Computed values

| crystal | symmetry | system | theory | remark | result |
|---|---|---|---|---|---|
| ordered CdS0.5Se0.5 | P-4m2 | P-4m2 ordering, 33% unlike pairs | Stillinger-Weber (force field) | - | relative energy E_rel (reference: I212121 ordering) 1.189 meV atom⁻¹ |
| NbAlN2 | P3m1 | - | PBE | - | ρ_calc 5.064 g cm⁻³; mean NN distance 1.954 Å; unit-cell edge length a 3.162 Å; lattice constant c 5.602 Å; Nb-site bond length averaged over the 4 nearest neighbours 2.089 Å |
| PbPt2O3 | Cmmm | - | PBEsol | - | mean density of states in a window of roughly ±0.2 eV centred on E_F 0.476 states/eV per atom |
| Cu2ZnHfS4 | I-4 | +1% [110] uniaxial strain | PBEsol | - | average volume per atom 19.3 Å³/atom |
| ordered FeGe0.25Si0.75 | R3 | - | AM05 | - | calculated band gap E_g 0.00 eV |
| InVC2 | R3m | +4.5% (11-20) biaxial strain, out-of-plane dimension fixed | PBEsol | - | mean NN distance 1.983 Å; minimum distance from V to its nearest neighbors 1.822 Å; first-shell V bond distance (max.) 2.105 Å |
| ordered Hf0.25Zr0.75O2 | P-4m2 | -1.5% (001) biaxial strain | SevenNet-0 (machine-learned potential) | - | E_strain 8.341 meV atom⁻¹; mean in-plane stress σ_∥ (positive = tensile) -7.730 GPa |
| LiAg2SbI6 | P4/m | - | MS2 | doubtful: it includes the strain energy of another functional's geometry | E_f -0.27 eV atom⁻¹ |
| cubic cadmium(II) telluride | - | +0.75% (001) biaxial strain | PBEsol+D3 | - | wavenumber of the lowest-lying optical phonon at the Brillouin zone centre (negative if imaginary) 147.3 cm^-1 |
| Hf2ZrNbO8 | P-4m2 | - | PBE | doubtful | mean density of states in a window of roughly ±0.4 eV centred on E_F 0.262 states/eV per atom |
| MnFeI4 | - | sheet | PBEsol | not the ground state | work function 4.99 eV |
| TlTaO4 | Cmc2_1 | +1.6% (001) biaxial strain | PBE | - | calculated band gap E_g 0.70 eV |